Calculated properties

With PET-MAD-S 1.6 (machine-learned potential), we obtain for the neutral H interstitial in AuNbS3 (Cmcm) (30-atom cell, from the pure elements) an E_f of 0.5 eV.

With r2SCAN, we obtain for neutral antisite Ni on the Si sublattice in Hf2NiSi2 (P4/mbm) (30-atom cell, from the pure elements) an E_f of 0.7 eV.